DFT results

otherwise H-covered Si(111), reaction H2O(g) → OH* + H* (dissociative adsorption) at two neighbouring top atoms (bare Si and bare Si), 1.15 nm² cell
functional: r2SCAN+rVV10
O-Si distance at the transition state (a bond that the reaction forms): 1.83 Å
H-Si distance at the transition state (a bond that the reaction forms): 2.01 Å
O-H distance at the transition state (a bond that the reaction breaks): 1.16 Å
lower bound on the transition state's imaginary frequency: 688 cm-1